DFT results

We ran MACE-MPA-0 (machine-learned potential) on the GeSiO4 (010) surface (Cmmm, #65) (15.3 Å film) and found that its surface energy γ is 1.01 J/m^2.
We ran PBEsol on the TiRuAgAl (110) surface (F-43m, #216) (6.6 Å film) (remark: doubtful: it includes the strain energy of another functional's geometry) and found that its surface energy γ is 1.77 J/m^2.
When the SnO2 (0001) surface (P3221, #154) (10.6 Å film) is calculated with PBE+D3 (remark: doubtful: it includes the strain energy of another functional's geometry), the surface energy γ is 0.59 J/m^2.
When a (110)-oriented surface of orthorhombic tridymite (SiO2) (C2221, #20) (4.4 Å film) is calculated with PBE+D3(BJ) (remark: doubtful: it includes the strain energy of another functional's geometry), the surface energy γ is 0.63 J/m^2. In the lab, SiO2 (phase not stated) shows a mean surface energy of 0.3 J/m².
We ran MACE-MPA-0 (machine-learned potential) on the (0001) surface of Mn3Sn (P63/mmc) (6.4 Å film) and found that its surface energy γ is 1.22 J/m^2.
We ran PBE on the (100) surface of MgIn3 (I4/mmm) (9.2 Å film) and found that its surface energy γ is 0.45 J/m^2.
We ran PBE on the CoNiF4 (010) surface (Cmmm, #65) (13.3 Å film) and found that its surface energy γ is 0.46 J/m^2.
When the delta-WN (11-20) surface (7.1 Å film) is calculated with PBEsol, the surface energy γ is 2.18 J/m^2.